Calculated properties

| formula | space group | system | experiment | method | result |
|---|---|---|---|---|---|
| In4PAsSb2 | Cm | Si substituting for Sb (site 2 of 2), under +3% of biaxial strain in the (001) plane (on the ordered crystal's own axes), 12.5% Si | - | r²SCAN | density of states within about 0.4 eV of the Fermi level 0.117 states/eV per atom |
| ZnO | No. 216 | - | band gap = 3.27 eV (zinc blende) | GW (G0W0@PBEsol) | theoretical band gap 1.59 eV |